Calculated properties

compound & system & theory & remark & NQCC C_Q for ¹⁷O [MHz] \\
\hline
a-InGaZnO$_{4}$ (cooling rate 270 K/ps) & O atom (bonded to 2 Ga and 1 Zn; 3.14 Å from the defect) at an O vacancy holding one H (charge +1; as H on metal; the missing O was bonded to 2 In and 2 Zn; nearest metals Zn at 2.0 Å, Zn at 2.0 Å, In at 2.1 Å, Zn at 3.2 Å and Ga at 3.3 Å) & HSE06 on r2SCAN geometries & such values missed their lab check; a learned potential made the glass; includes a lasting rearrangement of the glass & 5.69 \\